Relaxed structures from a DFT study of these cases:
- C on O's site with added H near the interface of amorphous HfO2 on amorphous In3GaZn2O8
- C on O's site near the interface of amorphous HfO2 on amorphous In3GaZn2O8

They can include metastable forms and reference structures, such as a clean host or a free molecule. Learned potentials proposed many of the starting structures, and made any amorphous part.

A periodic cell (CGa10Hf40In30O159Zn20, charge +2), relaxed in r2SCAN:
260
Lattice="11 0 0 0 11 0 0 0 26.6804" pbc="T T T"
In 1.718 9.228 0.242
O 4.351 5.729 0.331
O 5.06 10.995 0.504
Ga 0.835 4.058 0.734
O 3.468 8.251 0.73
In 9.639 1.804 0.938
O 10.502 5.37 0.901
Zn 5.054 1.859 1.056
O 0.409 7.764 1.129
O 7.005 5.29 1.423
Zn 6.911 7.377 1.398
O 7.402 9.636 1.47
O 8.857 7.329 1.607
In 9.606 9.379 1.772
In 1.893 0.932 1.929
O 0.589 2.587 1.915
O 1.948 5.052 1.94
O 0.692 10.202 1.883
In 4.865 9.5 1.95
In 3.644 6.51 2.101
Zn 7.199 0.411 2.232
In 8.884 5.234 2.322
O 3.571 2.134 2.406
Zn 5.875 4.12 2.407
Ga 0.726 6.426 2.401
O 9.219 0.39 2.462
O 6.42 2.281 2.457
O 5.387 7.599 2.735
O 9.16 3.181 2.784
O 3.118 10.395 2.927
Zn 3.004 3.783 3.223
O 2.095 7.305 3.336
O 4.581 5.018 3.473
O 5.768 10.714 3.538
O 10.508 5.877 3.66
In 1.523 9.235 3.671
Zn 4.21 0.843 3.835
Zn 7.712 2.443 3.897
O 10.269 9.081 3.885
In 10.98 3.353 4.001
O 7.915 5.61 4.244
O 0.662 1.258 4.298
In 9.926 0.111 4.486
In 5.788 6.596 4.609
In 9.233 7.366 4.602
O 1.835 3.978 4.71
O 7.292 8.109 4.849
O 7.979 0.687 4.881
In 6.632 9.941 5.312
O 3.464 1.33 5.503
O 7.052 3.126 5.621
O 3.864 7.007 5.626
O 9.798 3.62 5.723
O 1.811 9.428 5.757
Ga 8.113 4.655 5.859
In 2.613 5.356 6.029
In 1.507 0.963 6.232
O 6.354 5.569 6.335
O 4.766 9.744 6.366
O 9.886 7.827 6.522
Ga 3.336 8.544 6.488
O 10.532 0.029 6.555
Zn 5.492 3.651 6.746
In 7.675 1.448 6.822
Ga 4.287 0.455 6.898
Zn 0.211 9.16 6.93
O 7.469 10.389 7.22
O 3.801 4.278 7.316
O 5.618 1.613 7.393
O 1.057 5.578 7.357
In 10.721 4.001 7.644
O 8.785 5.191 7.569
O 2.792 0.266 7.94
O 0.773 2.163 7.912
Ga 9.159 6.975 7.936
Zn 6.215 6.209 8.084
O 2.85 8.111 8.208
O 8.839 2.195 8.306
In 10.247 0.593 8.662
O 6.243 4.075 8.699
O 7.56 7.524 8.734
O 0.451 9.747 8.818
Zn 1.505 6.705 8.892
In 7.175 9.612 9.106
Zn 2.137 1.879 9.243
O 10.464 7.04 9.242
Zn 5.464 1.653 9.316
In 4.223 4.552 9.355
In 8.122 3.814 9.478
In 2.491 9.728 9.534
O 3.88 2.574 9.818
O 10.192 4.319 9.759
O 5.228 6.466 9.757
O 9.074 10.076 9.806
O 5.554 10.807 9.834
O 2.585 5.561 10.178
Ga 10.552 8.751 10.222
O 10.358 1.217 10.64
O 2.423 0.494 10.653
O 1.493 7.941 10.651
O 6.848 2.235 10.763
Ga 9.923 5.945 10.811
In 6.993 6.976 11.002
O 8.073 5.239 11.106
In 3.655 7.138 11.091
O 6.772 8.987 11.218
O 1.455 2.915 11.323
O 9.262 7.67 11.332
O 3.687 9.169 11.32
Ga 5.277 9.999 11.497
In 3.391 2.082 11.846
In 10.347 3.008 11.769
O 0.115 9.72 11.843
Zn 1.005 0.492 11.92
C 6.627 1.733 11.888
In 9.233 10.97 11.876
In 1.938 4.782 12.111
O 3.968 4.11 12.153
O 5.445 1.391 12.307
O 0.03 5.664 12.265
O 5.334 6.77 12.468
O 7.566 1.414 12.722
In 1.227 8.208 12.79
Zn 8.257 4.09 12.903
O 10.72 1.237 13.242
Ga 5.051 5.096 13.218
O 2.613 6.596 13.177
In 9.008 8.673 13.219
O 2.561 1.016 13.477
O 5.316 10.083 13.469
O 6.475 4.049 13.704
O 7.599 7.401 13.948
Zn 5.848 8.115 13.883
O 1.078 3.914 13.992
O 10.649 7.622 14.072
Zn 3.292 10.415 14.311
Hf 6.302 0.627 14.404
O 9.165 4.688 14.521
Hf 10.953 5.649 14.451
O 2.287 8.766 14.59
Hf 1.107 2.025 14.715
Zn 9.865 0.492 14.957
O 4.388 5.333 14.967
O 5.025 1.974 15.105
O 8.068 0.226 15.302
Hf 3.164 7.016 15.309
O 0.611 10.935 15.468
Zn 8.245 6.636 15.555
O 4.905 8.102 15.561
O 10.359 2.351 15.681
Hf 5.786 3.912 15.738
O 1.503 5.951 15.83
O 2.41 2.366 16.234
O 7.447 2.668 16.216
O 5.848 10.849 16.232
O 3.17 10.701 16.268
O 6.948 5.379 16.411
O 9.992 5.973 16.358
Hf 9.205 3.83 16.451
Hf 1.436 9.692 16.75
Hf 4.292 1.222 16.924
O 7.63 7.94 16.99
Hf 5.801 8.931 17.188
Hf 7.769 0.861 17.311
O 4.71 3.405 17.348
O 2.565 7.853 17.264
O 10.841 8.3 17.393
O 0.091 4.064 17.582
O 9.485 10.667 17.608
Hf 0.636 6.413 17.679
Hf 1.957 3.3 17.929
O 8.56 4.573 18.227
O 5.957 1.279 18.349
O 9.172 2.039 18.252
Hf 9.047 8.781 18.294
Hf 7.053 6.007 18.366
O 5.302 7.384 18.376
O 4.491 9.907 18.515
O 7.223 10.014 18.488
O 1.311 10.654 18.501
O 3.342 1.901 18.698
O 2.163 5.162 18.705
O 0.855 2.103 19.122
Hf 10.459 0.536 19.239
Hf 10.013 3.647 19.446
O 5.948 4.854 19.402
Hf 3.602 8.14 19.379
Hf 5.243 3.017 19.468
O 10.661 5.848 19.491
O 8.342 7.177 19.46
O 1.484 7.699 19.712
O 10.002 9.476 19.962
Hf 5.894 10.695 20.036
Hf 2.491 0.661 20.115
O 6.819 2.462 20.527
Hf 1.514 5.757 20.642
O 3.616 6.561 20.64
O 4.512 1.024 20.73
O 9.803 1.916 20.702
O 8.704 4.497 20.738
O 2.71 9.689 20.733
O 5.075 9.02 20.895
O 0.619 0.163 21.007
O 0.474 3.969 21.025
O 4.255 3.676 21.142
Hf 9.285 6.341 21.139
Hf 0.693 9.054 21.185
O 7.341 10.65 21.362
O 2.282 1.907 21.727
O 0.097 6.965 21.863
Hf 7.488 3.486 22.025
Hf 0.294 2.123 22.09
O 8.019 7.603 22.079
Hf 4.391 5.481 22.212
O 6.402 5.196 22.394
O 2.252 5.621 22.53
Hf 3.896 9.116 22.589
Hf 4.147 2.139 22.655
Hf 8.199 9.517 22.656
O 1.95 8.546 22.813
O 10.214 9.382 22.779
O 4.197 0.012 23.108
O 8.853 5.354 23.085
O 6.187 2.348 23.263
O 8.912 2.593 23.277
O 4.784 7.353 23.27
O 4.032 4.043 23.624
O 0.596 0.653 23.715
O 0.443 3.237 23.811
Hf 7.258 6.579 23.806
Hf 1.352 6.849 23.828
O 8.614 10.902 24.248
O 7.267 8.637 24.256
Hf 9.731 4.187 24.541
O 3.213 1.815 24.551
Hf 7.527 1.688 24.681
Hf 10.504 10.229 24.68
O 6.134 0.173 24.917
O 10.929 5.891 24.9
O 3.726 9.18 24.855
O 5.757 5.785 24.997
O 2.797 6.283 25.057
Hf 4.127 0.098 25.249
O 0.576 8.479 25.233
Hf 1.177 1.875 25.257
O 8.05 3.496 25.488
O 8.4 6.263 25.5
Hf 3.857 4.303 25.596
Hf 4.483 7.365 25.588
Hf 7.279 9.873 26.066
O 10.846 0.544 26.191
O 10.604 3.101 26.195
O 9.286 9.13 26.217
O 5.298 3.143 26.346
O 2.177 3.475 26.285
Zn 6.765 4.675 26.294
Hf 10.034 7.093 26.351
O 2.384 0.289 26.496
O 6.036 8.279 26.547
O 7.929 0.943 26.642

A periodic cell (CGa10Hf40In30O159Zn20), relaxed in r2SCAN:
260
Lattice="11 0 0 0 11 0 0 0 26.6804" pbc="T T T"
In 1.719 9.217 0.249
O 4.335 5.707 0.31
O 5.066 10.959 0.466
Ga 0.81 4.051 0.724
O 3.476 8.232 0.705
In 9.61 1.8 0.936
O 10.459 5.34 0.854
Zn 5.058 1.825 1.053
O 0.43 7.712 1.095
O 6.989 5.272 1.409
Zn 6.901 7.361 1.384
O 8.85 7.316 1.548
O 7.383 9.636 1.456
In 9.596 9.36 1.77
O 0.559 2.573 1.877
O 1.933 5.04 1.923
O 0.683 10.164 1.865
In 1.85 0.919 1.984
In 4.856 9.491 1.955
In 3.648 6.487 2.094
Zn 7.21 0.367 2.336
In 8.872 5.229 2.314
O 9.219 0.368 2.442
O 3.561 2.115 2.388
O 6.414 2.246 2.448
Zn 5.886 4.093 2.43
Ga 0.736 6.419 2.41
O 5.391 7.582 2.711
O 9.141 3.173 2.761
O 3.111 10.377 2.918
Zn 3.001 3.763 3.223
O 2.11 7.292 3.334
O 4.575 5.003 3.465
O 10.497 5.861 3.64
O 5.754 10.676 3.555
In 1.522 9.219 3.7
Zn 4.215 0.838 3.825
Zn 7.706 2.459 3.901
O 10.267 9.051 3.872
In 10.96 3.342 4.002
O 0.677 1.235 4.246
O 7.892 5.592 4.243
In 9.926 0.089 4.484
In 5.789 6.575 4.605
In 9.234 7.353 4.629
O 1.826 3.955 4.704
O 7.974 0.692 4.859
O 7.284 8.084 4.876
In 6.647 9.928 5.343
O 3.475 1.292 5.503
O 7.054 3.145 5.624
O 9.802 3.656 5.742
O 3.887 6.983 5.658
O 1.831 9.401 5.788
Ga 8.118 4.666 5.88
In 2.598 5.344 6.018
In 1.513 0.966 6.205
O 6.35 5.575 6.385
O 4.802 9.692 6.438
O 9.898 7.822 6.546
Ga 3.346 8.517 6.519
O 10.551 0.042 6.557
Zn 5.492 3.63 6.743
In 7.702 1.459 6.814
Ga 4.309 0.419 6.899
Zn 0.212 9.171 6.934
O 7.546 10.395 7.223
O 3.788 4.246 7.295
O 5.638 1.57 7.357
O 1.063 5.573 7.381
O 8.772 5.197 7.619
In 10.737 3.988 7.664
O 2.809 0.236 7.941
O 0.803 2.156 7.919
Zn 6.1 6.469 7.981
Ga 9.152 6.989 7.958
O 8.869 2.227 8.307
O 2.885 8.079 8.256
In 10.262 0.615 8.669
O 6.194 3.839 8.745
O 7.552 7.585 8.739
O 0.453 9.748 8.836
Zn 1.503 6.701 8.905
In 7.183 9.695 9.117
Zn 2.237 1.83 9.156
Zn 5.576 1.833 9.294
In 4.221 4.565 9.309
O 10.461 7.056 9.272
In 8.126 3.885 9.425
In 2.487 9.729 9.538
O 5.244 6.461 9.71
O 3.88 2.592 9.835
O 10.212 4.335 9.796
O 9.087 10.097 9.844
O 5.649 10.97 9.899
O 2.599 5.554 10.201
Ga 10.541 8.771 10.236
O 2.429 0.508 10.651
O 10.356 1.237 10.66
O 1.519 7.938 10.68
Ga 9.931 5.959 10.837
O 6.886 2.344 10.89
In 7.005 7.009 10.962
O 8.073 5.271 11.086
In 3.664 7.16 11.053
O 6.76 9.011 11.216
O 3.727 9.192 11.286
O 9.259 7.686 11.361
O 1.437 2.914 11.451
Ga 5.291 10.065 11.482
In 3.398 2.087 11.839
In 10.321 3.03 11.78
O 0.129 9.736 11.846
Zn 0.992 0.539 11.888
In 9.236 10.981 11.894
C 6.648 1.78 11.967
In 1.946 4.798 12.144
O 3.957 4.107 12.208
O 0.052 5.725 12.298
O 5.46 1.458 12.39
O 5.334 6.774 12.438
O 7.583 1.375 12.783
In 1.214 8.209 12.801
Zn 8.276 4.102 12.908
Ga 5.066 5.109 13.215
O 2.618 6.616 13.22
In 8.997 8.694 13.246
O 10.721 1.226 13.263
O 2.571 1.032 13.495
O 5.303 10.098 13.469
O 6.492 4.074 13.723
Zn 5.835 8.132 13.848
O 7.583 7.417 13.96
O 1.068 3.955 14.053
O 10.644 7.657 14.111
Zn 3.28 10.425 14.306
Hf 6.293 0.626 14.414
O 9.148 4.745 14.548
Hf 10.952 5.682 14.479
O 2.273 8.782 14.617
Hf 1.1 2.044 14.694
Zn 9.859 0.493 14.958
O 4.398 5.347 14.972
O 5.029 1.984 15.126
O 8.062 0.228 15.326
Hf 3.171 7.022 15.306
Zn 8.236 6.626 15.548
O 4.909 8.112 15.549
O 0.606 10.955 15.492
O 10.344 2.359 15.674
Hf 5.781 3.919 15.742
O 1.507 5.979 15.856
O 2.402 2.362 16.233
O 7.446 2.682 16.23
O 5.84 10.849 16.242
O 3.173 10.705 16.273
Hf 9.209 3.839 16.449
O 6.933 5.391 16.422
O 9.996 5.992 16.392
Hf 1.44 9.698 16.74
Hf 4.286 1.226 16.927
O 7.63 7.944 16.989
Hf 5.801 8.931 17.181
Hf 7.766 0.868 17.316
O 2.585 7.867 17.288
O 4.693 3.418 17.354
O 10.849 8.315 17.398
O 0.091 4.059 17.582
O 9.482 10.669 17.611
Hf 0.641 6.429 17.698
Hf 1.958 3.3 17.923
O 8.556 4.57 18.224
O 5.952 1.285 18.347
O 9.174 2.037 18.255
Hf 9.046 8.783 18.288
Hf 7.054 6.01 18.37
O 5.306 7.386 18.374
O 4.493 9.905 18.514
O 7.221 10.016 18.486
O 1.314 10.653 18.502
O 3.338 1.9 18.699
O 2.165 5.16 18.707
O 0.855 2.101 19.117
Hf 10.461 0.533 19.236
Hf 10.014 3.642 19.442
O 5.942 4.861 19.401
Hf 3.591 8.139 19.362
Hf 5.238 3.022 19.468
O 10.658 5.84 19.491
O 8.349 7.178 19.455
O 1.471 7.689 19.702
O 9.996 9.475 19.959
Hf 5.891 10.694 20.033
Hf 2.489 0.658 20.113
O 6.82 2.474 20.515
Hf 1.511 5.748 20.643
O 3.61 6.567 20.634
O 4.511 1.026 20.724
O 9.804 1.909 20.697
O 8.697 4.491 20.72
O 2.71 9.68 20.718
O 5.082 9.024 20.894
O 0.619 0.154 21.004
O 0.469 3.965 21.021
O 4.239 3.678 21.129
Hf 9.284 6.33 21.141
Hf 0.689 9.049 21.182
O 7.347 10.654 21.347
O 2.275 1.905 21.719
O 0.096 6.958 21.856
Hf 7.489 3.491 22.023
Hf 0.286 2.115 22.099
O 8.017 7.595 22.063
Hf 4.386 5.484 22.209
O 6.395 5.193 22.379
O 2.248 5.619 22.523
Hf 3.897 9.109 22.584
Hf 8.204 9.512 22.638
Hf 4.14 2.138 22.652
O 1.951 8.54 22.797
O 10.219 9.368 22.765
O 4.173 0.011 23.09
O 8.843 5.34 23.059
O 6.18 2.343 23.233
O 8.92 2.586 23.255
O 4.791 7.343 23.252
O 4.028 4.04 23.61
O 0.588 0.65 23.707
O 0.443 3.236 23.799
Hf 7.248 6.578 23.801
Hf 1.346 6.849 23.829
O 7.266 8.639 24.228
O 8.619 10.9 24.207
O 3.21 1.819 24.54
Hf 9.725 4.182 24.537
Hf 7.525 1.671 24.657
Hf 10.495 10.217 24.682
O 3.739 9.167 24.83
O 6.125 0.164 24.878
O 10.924 5.882 24.876
O 5.751 5.769 24.982
O 2.794 6.276 25.035
Hf 4.115 0.091 25.24
O 0.576 8.472 25.217
Hf 1.167 1.856 25.265
O 8.02 3.497 25.44
O 8.401 6.249 25.462
Hf 3.845 4.28 25.586
Hf 4.481 7.351 25.588
Hf 7.262 9.878 26.064
O 10.835 0.524 26.18
O 10.579 3.074 26.161
O 9.271 9.123 26.188
O 5.278 3.108 26.323
O 2.147 3.483 26.258
Zn 6.739 4.645 26.293
Hf 10.025 7.083 26.342
O 2.375 0.283 26.472
O 6.055 8.248 26.505
O 7.93 0.936 26.587

A periodic cell (CGa10Hf40In30O159Zn20, charge +4), relaxed in r2SCAN:
260
Lattice="11 0 0 0 11 0 0 0 26.6804" pbc="T T T"
In 1.757 9.232 0.252
O 4.4 5.727 0.356
O 5.09 0 0.524
Ga 0.876 4.066 0.728
O 3.502 8.25 0.76
In 9.674 1.814 0.923
O 10.543 5.374 0.912
Zn 5.072 1.87 1.054
O 0.45 7.763 1.143
O 7.029 5.301 1.441
Zn 6.952 7.397 1.441
O 7.448 9.627 1.487
O 8.902 7.332 1.665
In 9.665 9.382 1.775
O 0.627 2.602 1.915
O 0.751 10.188 1.913
In 1.921 0.931 1.956
O 1.991 5.048 1.958
In 4.895 9.5 1.962
In 3.692 6.512 2.122
Zn 7.242 0.429 2.172
In 8.915 5.226 2.315
O 9.273 0.391 2.442
O 3.598 2.142 2.422
Zn 5.909 4.127 2.431
Ga 0.774 6.428 2.407
O 6.422 2.277 2.479
O 9.185 3.174 2.768
O 5.42 7.608 2.792
O 3.168 10.404 2.977
Zn 3.037 3.794 3.232
O 2.142 7.281 3.386
O 4.616 5.022 3.52
O 5.824 10.715 3.536
O 10.564 5.841 3.662
In 1.599 9.219 3.714
Zn 4.291 0.874 3.815
Zn 7.751 2.419 3.882
O 10.345 9.089 3.914
In 0.022 3.389 3.952
O 0.739 1.261 4.251
O 7.962 5.599 4.252
In 9.996 0.13 4.449
In 5.838 6.574 4.649
In 9.297 7.357 4.571
O 1.882 3.917 4.758
O 8.058 0.68 4.859
O 7.358 8.068 4.896
In 6.687 9.916 5.258
O 3.596 1.286 5.54
O 7.087 3.092 5.617
O 9.857 3.648 5.684
Ga 8.153 4.621 5.841
O 3.919 6.967 5.794
O 1.921 9.417 5.841
In 1.619 1.003 6.144
In 2.646 5.318 6.052
O 6.4 5.503 6.358
O 10.664 0.072 6.546
O 10.067 7.792 6.481
O 4.872 9.684 6.506
Ga 3.41 8.525 6.623
Zn 5.502 3.613 6.731
In 7.719 1.413 6.8
Ga 4.412 0.421 6.943
Zn 0.26 9.216 6.913
O 7.521 10.359 7.136
O 3.745 4.109 7.343
O 1.088 5.617 7.392
O 5.697 1.585 7.481
In 10.79 3.992 7.584
O 8.902 5.178 7.586
O 0.921 2.217 7.859
Ga 9.29 6.982 7.873
O 2.893 0.3 7.99
O 8.997 2.274 8.14
Zn 6.347 6.144 8.132
O 2.956 8.202 8.427
O 7.667 7.511 8.512
In 10.389 0.734 8.606
O 6.236 4.01 8.645
Zn 1.536 6.779 8.904
In 7.101 9.456 8.936
O 0.411 9.805 8.912
Zn 2.458 1.988 8.989
In 8.196 3.877 9.342
In 4.219 4.55 9.341
O 10.533 7.166 9.318
Zn 5.834 1.912 9.417
In 2.382 9.988 9.628
O 8.97 10.203 9.647
O 5.3 6.317 9.779
O 4.038 2.536 9.948
O 10.31 4.285 9.873
O 6.355 0.111 10.038
O 2.57 5.591 10.108
Ga 10.239 8.925 10.2
O 10.171 1.434 10.623
In 3.979 7.689 10.638
O 1.978 0.928 10.653
O 7.349 2.5 10.677
Ga 9.801 6.048 10.739
O 6.171 8.669 10.802
O 8.083 5.313 10.896
O 1.878 8.083 10.907
In 8.262 0.652 11.08
O 3.848 9.829 11.093
O 9.024 7.78 11.246
In 6.912 6.865 11.445
Ga 5.561 10.319 11.601
Zn 0.534 0.437 11.814
In 10.314 3.191 11.848
In 3.523 1.801 11.92
O 10.793 9.631 11.918
In 1.884 5.043 11.96
Zn 6.418 3.02 12.232
O 3.643 3.96 12.247
O 10.828 5.549 12.178
O 5.502 1.216 12.383
O 4.905 6.84 12.511
O 7.731 10.489 12.718
In 1.262 8.35 12.867
In 9.024 8.829 13.076
O 10.718 1.361 13.242
Ga 4.561 5.179 13.289
C 8.75 3.18 13.352
O 2.546 0.931 13.508
O 7.922 2.196 13.479
O 0.938 3.775 13.541
O 2.09 6.436 13.537
O 6.124 4.284 13.563
O 5.235 9.991 13.56
O 7.481 7.489 13.659
Zn 5.664 8.118 13.914
O 10.553 7.65 13.961
O 8.916 4.062 14.232
Hf 6.46 0.54 14.295
Hf 0.057 5.708 14.364
Zn 3.423 10.403 14.361
O 2.282 8.796 14.644
Hf 1.174 1.977 14.675
Zn 9.842 0.657 14.893
O 5.13 1.954 15.043
O 4.193 5.318 15.097
O 8.152 0.133 15.379
Zn 8.034 6.705 15.372
Hf 3.053 7.009 15.447
O 0.58 10.985 15.429
O 4.841 8.038 15.629
O 10.473 2.451 15.694
Hf 5.76 3.878 15.676
O 9.704 5.742 15.823
O 1.361 5.909 15.948
O 2.447 2.488 16.156
O 5.875 10.835 16.178
O 7.424 2.655 16.277
O 6.929 5.366 16.324
O 3.133 10.749 16.296
Hf 9.163 3.79 16.488
Hf 1.4 9.749 16.734
Hf 4.354 1.25 16.867
O 7.632 7.939 16.905
Hf 5.794 8.949 17.185
Hf 7.77 0.844 17.316
O 4.749 3.39 17.304
O 2.505 7.843 17.293
O 10.795 8.219 17.35
O 0.078 4.194 17.611
O 9.497 10.669 17.659
Hf 1.934 3.324 17.892
Hf 0.756 6.473 17.866
O 9.193 2.088 18.206
O 8.594 4.651 18.205
O 5.946 1.252 18.337
Hf 7.043 6.012 18.312
Hf 9.035 8.768 18.295
O 5.316 7.385 18.382
O 4.499 9.889 18.514
O 7.221 9.989 18.481
O 1.294 10.663 18.486
O 3.334 1.913 18.648
O 2.218 5.142 18.76
O 0.836 2.125 19.074
Hf 10.461 0.551 19.248
O 5.967 4.833 19.347
O 8.319 7.173 19.437
Hf 3.663 8.136 19.445
Hf 5.24 3.011 19.455
Hf 10.029 3.675 19.454
O 10.674 5.873 19.547
O 1.515 7.651 19.691
O 10.034 9.425 19.952
Hf 5.9 10.698 20.036
Hf 2.503 0.67 20.092
O 6.822 2.44 20.5
O 4.507 1.022 20.71
O 9.807 1.931 20.694
O 8.709 4.509 20.738
Hf 1.542 5.726 20.728
O 3.636 6.559 20.701
O 2.704 9.689 20.724
O 5.074 9.015 20.899
O 0.623 0.166 20.995
O 0.494 3.958 21.029
O 4.294 3.681 21.154
Hf 9.285 6.358 21.153
Hf 0.699 9.052 21.198
O 7.352 10.64 21.353
O 2.291 1.906 21.71
O 0.125 6.961 21.883
Hf 7.497 3.461 22.004
Hf 0.301 2.107 22.1
O 8.02 7.619 22.082
Hf 4.433 5.473 22.26
O 6.441 5.187 22.401
O 2.277 5.604 22.591
Hf 3.908 9.113 22.617
Hf 4.158 2.131 22.657
Hf 8.211 9.528 22.669
O 1.968 8.546 22.821
O 10.229 9.39 22.778
O 4.229 0.007 23.11
O 8.898 5.384 23.092
O 6.206 2.332 23.253
O 8.925 2.599 23.27
O 4.816 7.361 23.292
O 4.062 4.026 23.645
O 0.615 0.65 23.716
O 0.466 3.231 23.808
Hf 7.291 6.58 23.82
Hf 1.381 6.858 23.87
O 7.299 8.635 24.277
O 8.636 10.909 24.263
O 3.227 1.798 24.545
Hf 9.757 4.186 24.536
Hf 7.538 1.694 24.691
Hf 10.526 10.229 24.69
O 6.159 0.167 24.931
O 10.957 5.888 24.92
O 3.745 9.18 24.875
O 5.782 5.782 25.001
O 2.829 6.292 25.095
O 0.604 8.48 25.247
Hf 4.155 0.1 25.262
Hf 1.209 1.874 25.259
O 8.083 3.495 25.496
O 8.425 6.263 25.525
Hf 3.898 4.308 25.615
Hf 4.52 7.368 25.609
Hf 7.311 9.867 26.079
O 10.878 0.541 26.198
O 10.642 3.109 26.193
O 9.319 9.126 26.232
O 5.34 3.133 26.337
O 2.216 3.472 26.289
Zn 6.806 4.686 26.307
Hf 10.067 7.088 26.365
O 2.417 0.295 26.517
O 6.066 8.279 26.579
O 7.944 0.946 26.665
